We ran r2SCAN on Fe2Rh3 (I4/mmm) and found that its λ_dip (reflectance) is 570 nm and its reflectance at the local minimum of the reflection spectrum is 58 %.
When Cs2KZn2F7 (I4/mmm) is calculated with r2SCAN, the r2SCAN band gap without spin-orbit coupling is 5.03 eV.
When AgAuBr2F3 (P-1) is calculated with r2SCAN, the average QTAIM atomic volume of Ag is 16.4 Å^3, the average QTAIM atomic volume of Au is 19.9 Å^3, the average QTAIM atomic volume of Br is 30.5 Å^3 and the average QTAIM atomic volume of F is 15.9 Å^3.
We ran r2SCAN on La3NiAl3Si2 (P-62m) and found that its stiffness coefficient c11 is 93.9 GPa, its stiffness coefficient c12 is 58.3 GPa, its stiffness coefficient c13 is 61.7 GPa, its stiffness coefficient c33 is 148 GPa and its stiffness coefficient c44 is 75.9 GPa.
We ran r2SCAN on LaYAlGe (Amm2) and found that its imaginary part of the interband dielectric function at 3 eV is 15 and its imaginary part of the interband dielectric function at 5 eV is 8.9.
When La3Rh7Ir2 (R-3m) is calculated with r2SCAN, the density is 11.6 g/cm³.
When TiCrFeAl (F-43m) is calculated with r2SCAN, the titanium site moment is -0.17 μB and the chromium site moment is 2.94 μB.
When K3Sr2BiO6 (C2/m) is calculated with r2SCAN, the number of 3p electrons per potassium atom in filled states is 6.0, the centroid of the occupied K 3p PDOS (E_VBM = 0) is -12.17 eV, the number of 6s electrons per bismuth atom in filled states is 1.1, the centroid of the occupied Bi 6s PDOS (E_VBM = 0) is -7.86 eV, the number of 6p electrons per bismuth atom in filled states is 1.2 and the centroid of the occupied Bi 6p PDOS (E_VBM = 0) is -2.90 eV.
We ran r2SCAN+U on CuMg6CoO8 (P4/mmm) and found that its magnetic moment is 0.1 μB/atom.
We ran r2SCAN on Sc4NiTe (Pnma) and found that its atomic volume is 21 Å³/atom.
When C12H8FeN10 (C2/m) is calculated with r2SCAN+rVV10, the B/G ratio is 4.47, the longitudinal wave velocity is 4.01 km s⁻¹, the transverse sound velocity is 1.66 km s⁻¹, the vm is 1.88 km s⁻¹, the Debye temp. is 252 K and the minimum phonon thermal conductivity is 0.82 W/m-K.
When Sr4BiP2 (I-42d) is calculated with r2SCAN+rVV10, the ρλ product along the least favorable axis is 40.8 ×10⁻¹⁶ Ω m².